First-principles data

crystal, symmetry, method, remark, E_f [eV per atom]
Cu4NiRu5, "P3m1, no. 156", DFT (r2SCAN), doubtful, 0.2
TaAl4C5, "I4/m, no. 87", hybrid DFT (HSE06), doubtful: it includes the strain energy of another functional's geometry, 0.3
BaPb2P2O8, R3m, DFT (r2SCAN), -, -2.5
Al5Co4W, "P4/mmm, no. 123", PET-OMat-S (machine-learned potential), -, -0.5